First-principles data

hexagonal Co2In (P63/mmc); DFT (r2SCAN); density ρ: 8.935 g/cm³; average nearest-neighbor distance: 2.554 Å; unit cell dimension a: 4.374 Å; c lattice constant: 5.219 Å; average of the 11 shortest interatomic distances from the In site: 2.714 Å
cubic LiNbIrIn (F-43m); DFT-PBEsol; density ρ: 10.85 g/cm³; average nearest-neighbor distance: 2.724 Å; unit cell dimension a: 6.291 Å; average of the 8 shortest interatomic distances from the In site: 2.724 Å
tetragonal Hf5ScRh4 (P4/mmm); DFT (r2SCAN); density ρ: 12.32 g/cm³; average nearest-neighbor distance: 2.833 Å; unit cell dimension a: 3.297 Å; c lattice constant: 16.73 Å; average of the 14 shortest interatomic distances from the Sc site: 3.251 Å
tetragonal Nb2Pt3 (I4/mmm); DFT (r2SCAN); density ρ: 16.01 g/cm³; average nearest-neighbor distance: 2.793 Å; unit cell dimension a: 2.805 Å; c lattice constant: 20.32 Å; average of the 12 shortest interatomic distances from the Nb site: 2.816 Å
cubic Hf6Al2C (Fm-3m); DFT-PBEsol; density ρ: 11.26 g/cm³; average nearest-neighbor distance: 2.422 Å; unit cell dimension a: 8.754 Å; d_avg (Hf site to first-shell neighbours): 2.230 Å
Cd4Pd6SnPb (C2/m); DFT (r2SCAN); density ρ: 11.12 g/cm³; average nearest-neighbor distance: 2.767 Å; unit cell dimension a: 13.89 Å; b: 4.618 Å; c lattice constant: 8.042 Å; lattice angle β of the conventional cell: 125.1 deg
trigonal CdZn2Te3 (P3m1); DFT-PBEsol; density ρ: 5.773 g/cm³; average nearest-neighbor distance: 2.657 Å; unit cell dimension a: 4.386 Å; c lattice constant: 10.81 Å; average of the 4 shortest interatomic distances from the Te site: 2.693 Å
cubic TaMo15 (Pm-3m), +0.5% biaxial strain in the (001) plane; DFT (r2SCAN); density ρ: 10.60 g/cm³; average nearest-neighbor distance: 2.734 Å; distance from tantalum to the closest atom in its first coordination shell: 2.758 Å; longest Ta bond length in the first coordination shell: 2.758 Å; out-of-plane strain normal to (001): -0.277 %
Fe2Ni3Ge (P-3m1); DFT (r2SCAN); density ρ: 8.555 g/cm³; average nearest-neighbor distance: 2.384 Å; unit cell dimension a: 4.021 Å; c lattice constant: 9.990 Å; d_avg (Ni site to first-shell neighbours): 2.601 Å
rhombohedral ZnAs2Te (R3m); rev-vdW-DF2; density ρ: 5.593 g/cm³; average nearest-neighbor distance: 2.544 Å; unit cell dimension a: 4.040 Å; c lattice constant: 21.60 Å; d_avg (As site to first-shell neighbours): 2.596 Å
monoclinic Y6P3As2Bi (C2/m); DFT (r2SCAN); density ρ: 5.489 g/cm³; average nearest-neighbor distance: 2.851 Å; unit cell dimension a: 18.00 Å; b: 4.109 Å; c lattice constant: 8.286 Å; lattice angle β of the conventional cell: 103.4 deg
hexagonal AgAl3 (P63/mmc); DFT (r2SCAN); density ρ: 4.379 g/cm³; average nearest-neighbor distance: 2.639 Å; unit cell dimension a: 4.501 Å; c lattice constant: 8.162 Å; average of the 11 shortest interatomic distances from the Ag site: 2.806 Å
Ta6ON5 (I4/mmm); DFT (r2SCAN); density ρ: 12.87 g/cm³; average nearest-neighbor distance: 2.089 Å; unit cell dimension a: 6.052 Å; c lattice constant: 8.252 Å; average of the 4 shortest interatomic distances from the Ta site: 2.114 Å
cubic Rb3MnH6 (Fm-3m); DFT (r2SCAN); density ρ: 3.211 g/cm³; average nearest-neighbor distance: 2.054 Å; unit cell dimension a: 8.691 Å; average of the 6 shortest interatomic distances from the Mn site: 1.660 Å
cubic Cd3HgTe4 (Pm-3m); DFT (r2SCAN); density ρ: 7.721 g/cm³; average nearest-neighbor distance: 3.043 Å; unit cell dimension a: 6.086 Å; average of the 6 shortest interatomic distances from the Hg site: 3.043 Å
orthorhombic Hg2Cd3Se4Te (Imm2); DFT (r2SCAN); density ρ: 6.452 g/cm³; average nearest-neighbor distance: 2.689 Å; unit cell dimension a: 4.425 Å; b: 4.427 Å; c lattice constant: 31.06 Å; average of the 4 shortest interatomic distances from the Cd site: 2.694 Å